{"compound": "Sn on Ga's site with added H near the interface of amorphous Al2O3 on β-Ga2O3(-201)", "system": "0.5 Å into the β-Ga2O3 from interface 1", "method": "TASK", "remark": "one site in one model; shallow levels aren't counted; includes a wider rearrangement of the stack", "stable charge with the Fermi level at the VBM of β-Ga₂O₃ [e]": 2, "thermodynamically stable charge state with Fermi level at the conduction band edge of β-Ga₂O₃ [e]": 0.00}